DFT results

bare amorphous InGaZnO4, Zn atom (bonded to 2 C, and to O and Zn of the surface) of intact adsorbed ZnMe2, coverage 0.86 per nm²; HSE06 ΔSCF on r2SCAN+rVV10 geometries (remark: its lab check passed, but had no case like this; one small patch, and a learned potential made the glass; its calibration, in a metal, may not carry over; at best metastable, as a reacted form is lower); binding energy E_b of the zinc 2p3/2 level with respect to the vacuum level of the surface without adsorbates (calibrated to one measured line): 1028.13 eV